compound; space group; method; theoretical E_gap [eV]
Mg2CdZnO4; P4mm; HSE06; 2.19